compound	symmetry	method	elastic shear modulus [GPa]	Young modulus [GPa]
LuCoSi	P4/nmm	DFT-r2SCAN	76	184
trigonal LiAl<sub>7</sub>O<sub>2</sub>N<sub>6</sub>	P-3m1	DFT-r2SCAN	105	263
trigonal Hf<sub>11</sub>N<sub>12</sub>	P-3m1	DFT-PBEsol	131	337
Zn3AlAsS3	Pmn21	DFT-r2SCAN	36	92